formula; system; theory; remark; result
hydroxylated α-cristobalite SiO₂(101) with 4.9 single silanols per nm²; "reaction O-H* + O-ZrCl3* → (O)2ZrCl2* + HCl (later ligand exchange; following O-H* + ZrCl4 → O-ZrCl3* + HCl; the grafted Zr is bonded to one O and one OH of the surface), 1.63 nm² cell"; r2SCAN+rVV10; -; "H-Cl distance at the transition state (a bond that the reaction forms) 1.43 Å; Zr-O distance at the transition state (a bond that the reaction forms) 2.07 Å; O-H distance at the transition state (a bond that the reaction breaks) 1.37 Å; Zr-Cl distance at the transition state (a bond that the reaction breaks) 2.84 Å; lower bound on the transition state's imaginary frequency 295 cm-1"
wurtzite Al₀.₈₆Sc₀.₁₄N(0001) thin film sandwiched between WSi₂(110) electrodes under short-circuit conditions; 8 cation planes thick, ordered alloy with zigzag chains of the rarer cation, tetragonal WSi2 strained to fit the film, abrupt single-domain model, at the interface that the polarization points away from; r2SCAN+rVV10; "not checked against measurements; the electrode is strained by up to 7.7%; an electrode reconstructed"; "areal density of contacts from the film's Al to the electrode's Si 1.6 per nm²; shortest length of contacts from the film's Al to the electrode's Si 2.67 Å; mean length of contacts from the film's Al to the electrode's Si 2.67 Å; areal density of contacts from the film's Sc to the electrode's Si 1.6 per nm²; shortest length of contacts from the film's Sc to the electrode's Si 2.68 Å; mean length of contacts from the film's Sc to the electrode's Si 2.68 Å"